Calculated properties

## bare (-111) surface of monoclinic HfO<sub>2</sub>, surface Hf atom (bonded to 6 O, and to Cl of the adsorbate; 1.3 Å below the adsorbate-free surface's top heavy atom; one of 4 alike) beside reacted PCl3 (split into Cl2P (on Hf and O) and Cl (on Hf)), surface coverage 0.76 nm⁻²
r2SCAN on r2SCAN+rVV10 geometries results
remark: other products may be lower
Bader charge of Hf (ground state): 2.63 e
Bader charge of Hf (with the core hole, counting its charge): 2.74 e
range of the initial-state Hf 4f7/2 shifts over the like atoms (highest less lowest): 0.49 eV

## rutile GeO2 in P42/mnm, Al on Ge's site next to Ga on Ge's site, charge -1, spin 1/2, about Cs symmetry
r2SCAN on HSE06 geometries results
net spin on all the Al atoms: -0.01 electrons
net spin on all the Ga atoms: -0.01 electrons
net spin on all the Ge atoms: -0.03 electrons
net spin on all the O atoms: 1.04 electrons

## amorphous In-Ga-Zn oxide (In:Ga:Zn = 4:1:1), O atom (bonded to 3 In at 2.07 to 2.25 Å), defect-free, quenched sample 6
r²SCAN results
remark: such values missed their lab check; a learned potential made the glass; the sign means little, as η is near 1
quadrupole coupling C_Q of ¹⁷O: 3.03 MHz
field-gradient asymmetry η: 0.91

## monoclinic ZrO2 in P21/c, Be on Zr's site, net spin 0 μB at charge 0 and 1 μB at charge -1, in a metastable form at charge 0
HSE06 results
remark: it has rearranged away from the named sites; the same atoms are lower as another defect; one charge is never the lowest (negative U)
transition level above valence band (0/-1): 1.38 eV
transition level below conduction band (0/-1): 3.91 eV

## reaction Ru(dmbd)(CO)3* → Ru(CO)3* + dmbd* on Ru(10-15) precovered with 1.2 dmbd per nm², 1.69 nm² cell, dmbd: 2,3-dimethylbutadiene
harmonic transition-state theory on RPBE//rev-vdW-DF2 results
remark: may be too fast, as any rise to the separated fragments isn't counted
log10 of the reaction probability per collision from the gas (300 °C, if the layer doesn't block it): -2.5

## the gas-phase ligand exchange ReF6 + BCl3 → ReClF5 + BCl2F
r2SCAN-D4//ωB97X-D3(BJ) results
remark: not checked against measurements; strong spin-orbit coupling is left out
transition-state enthalpy at 298 K (relative to the separated reactants, doublet path, step 2 of 2): 47.3 kJ/mol

## alpha-aluminium oxide in R-3c, Ru<sub>i</sub> defect, charge +1, spin 1/2, about Ci symmetry, nucleus: Al with 6 O at 1.84 to 1.97 Å, 3.67 Å from the atom with the most spin, mean of 2 alike
PBEsol on HSE06 geometries results
remark: the isotropic part lacks core polarization
isotropic ²⁷Al hyperfine coupling a: 1.63 MHz
axial ²⁷Al hyperfine coupling b (A∥ = a + 2b): 0.39 MHz

## bixbyite In2O3 in Ia-3, Pd on In's site, charge 0, spin 1/2, on the In site with 6 O at a mean 2.18 Å, about Ci symmetry, nucleus: In with 6 O at 2.13 to 2.23 Å, 3.32 Å from the atom with the most spin, mean of 2 alike
DD-PBE0 on HSE06 geometries results
quadrupole coupling eQVzz/h of ¹¹⁵In: 124 MHz
net spin on the atom (in its Voronoi cell): 0.000 electrons

## decomposition of CHC* into C2* and H* over Si/Ti-terminated TiSi<sub>2</sub>(131) in the C54 phase (lattice constants ordered a < b < c)
RPBE//rev-vdW-DF2 results
activation barrier from the adsorbed reactant: 1.00 eV

## disilicon dinitride oxide in Cmc2<sub>1</sub>, vanadium substituting for Si, charge -2, spin 3/2, about C1 symmetry, nucleus: Si with 1 O at 1.65 Å and 3 N at 1.65 to 1.76 Å, 2.99 Å from the atom with the most spin
r2SCAN on HSE06 geometries results
remark: the isotropic part lacks core polarization
isotropic ²⁹Si hyperfine coupling a: -9.20 MHz
axial ²⁹Si hyperfine coupling b (A∥ = a + 2b): -0.29 MHz

## amorphous oxide of In and Zn in the atomic ratio 1:1, Zn atom (bonded to 4 O; 3.72 Å from the defect) at an O vacancy holding two H (charge +2; as one H on metal and a hydroxyl; the missing O was bonded to 3 In and 1 Zn; nearest metals Zn at 1.8 Å, In at 2.2 Å, In at 2.3 Å, In at 2.8 Å and In at 3.0 Å)
HSE06 on r2SCAN geometries results
remark: such values missed their lab check; a learned potential made the glass
quadrupole coupling C_Q of ⁶⁷Zn: -27.0 MHz

## rhodium aluminide in Pm-3m, Sn<sub>Al</sub> defect, chemical potentials bounded by the elemental phases or spontaneous vacancy formation, competing compounds not considered
r²SCAN results
remark: not checked against measurements
solution energy (Rh-rich, Sn from bulk Sn): 0.22 eV
solution energy (Al-rich, Sn from bulk Sn): 2.01 eV